First-principles data

a free-standing (-111) film of 6 cation layers cut from monoclinic (P21/c) ZrO2, with 2 H2O taken up on each face, doped with 1 Ti for Zr per 44 Å² cell, dopants in the outermost cation layer; one-shot HSE06 on r²SCAN+rVV10 orbitals and geometries (remark: the same calculation in r2SCAN+rVV10 missed its lab check); segregation energy from the film's middle (negative if favorable): -0.205 eV per Ti
a free-standing (001) film of 6 cation layers cut from monoclinic (P21/c) Hf0.5Zr0.5O2, Hf and Zr in alternate planes, 2×1 cell, bare, doped with 1 Ti for Hf per 53 Å² cell, dopants in the second cation layer at the face with the lower vacuum level before doping; r²SCAN on r²SCAN+rVV10 geometries (remark: the same calculation in r2SCAN+rVV10 missed its lab check); segregation energy from the film's middle (negative if favorable): -0.095 eV per Ti